{"formula": "CaHf₂SiO₇", "sg": "Cmcm", "case": "interstitial Cl (Clᵢ)", "xc": "r²SCAN, against HSE06's band edges", "donor energy level below the bottom of the conduction band [eV]": 3.69, "acceptor charge transition level referenced to the VBM [eV]": 2.28, "trap depth of the deepest defect level, relative to the nearest band edge [eV]": 2.28}
{"formula": "ScPt₅Si", "sg": "P4/mmm", "xc": "PBEsol", "volumetric mass density [g/cm³]": 16.15, "decomposition energy ΔEd (compound minus competing phases) [meV/atom]": -20, "electronic density of states at the Fermi level N(EF) [per eV per atom]": 0.37}
{"formula": "Mg₈AlTe₆Se₃", "sg": "P1", "xc": "HSEsol", "V/N [A^3/atom]": 30.2}
{"formula": "TiNi6Si", "sg": "Fm-3m", "xc": "r²SCAN", "V/N [A^3/atom]": 10.9}
{"formula": "Zr₂WRu₅B₂", "sg": "P4/mbm", "xc": "a learned potential, on a structure that the potential relaxed and DFT didn't", "volume after relaxation with a machine-learning interatomic potential instead of DFT [A^3/atom]": 13.47, "E_f (MLIP energy and geometry, not DFT-relaxed) [eV atom⁻¹]": -0.595, "ML-potential decomposition energy (negative if stable, structure relaxed by the potential and not by DFT) [meV/atom]": -90}
{"formula": "Ba3CaH2S3", "sg": "P4/mmm", "xc": "HSE06", "calculated Eg (direct) [eV]": 3.18, "calculated band gap with SOC [eV]": 3.12}
{"formula": "Cs2BeTi3O8", "sg": "P21", "xc": "HSE06", "calculated energy band gap [eV]": 4.38}
{"formula": "LuScO3", "sg": "P63cm", "xc": "r²SCAN0", "formation energy [eV atom⁻¹]": -3.89}
{"formula": "Y₅Pt₇Se₂", "sg": "I4/mmm", "xc": "r²SCAN", "V/N [A^3/atom]": 20.4}
{"formula": "Sr₄AgO₄(O₂)", "sg": "C2/c", "xc": "r²SCAN", "bulk modulus B [GPa]": 80}
{"formula": "NaZr2S3", "sg": "P-3m1", "xc": "r²SCAN", "bulk modulus B [GPa]": 77}
{"formula": "Sr2FeWO6", "sg": "P21/c", "case": "(112) surface", "xc": "r²SCAN", "E_surf [J m-2]": 1.11}
{"formula": "MgBeI4", "sg": "I222", "xc": "r²SCAN+rVV10", "shear modulus μ [GPa]": 5, "tensile modulus [GPa]": 12}
{"formula": "Ni₂Sc₂O₇", "sg": "Fd3̄m", "case": "ion: Cu, by: interstitial, directions: 1", "xc": "a search for hops corrected in HSE06 (with a learned potential, which alone relaxed some or all structures)", "HSE06-calculated migration energy Em of Cu_i along the easiest route [eV]": 2.15}
{"formula": "NaGaO₂", "sg": "Fd3̄m", "xc": "r²SCAN+rVV10", "volumetric mass density [g/cm³]": 5.22, "energy of cohesion [eV atom⁻¹]": 4.53, "measured": "NaGaO2 (β-NaFeO2 type, Pna21): density = 3.91 g/cm³"}
{"formula": "KSnP", "sg": "R3m", "xc": "HSE06+D3", "calculated Eg (direct) [eV]": 2.10, "volumetric mass density [g/cm³]": 3.75}